DFT results

Compound & Symmetry & Theory & Energy measured from that of the P$\bar{4}$m2 ordering with an unlike-pair fraction of 33% [meV/atom] \\
\hline
Ga2PSb & Pmm2 & r²SCAN & -0.035 \\